Calculated properties

compound, case, functional, ¹¹⁵In nuclear quadrupole coupling constant [MHz], ∫(ρ↑ − ρ↓) dV over the atom's Voronoi cell [electrons]
bixbyite indium oxide, "Y_In defect, charge +1, spin 1/2, on the In site with 6 O at a mean 2.19 Å, about C2 symmetry, nucleus: In with 6 O at 2.12 to 2.26 Å, 2.26 Å from the atom with the most spin, mean of 2 alike", PBEsol on HSE06 geometries, 151, -0.003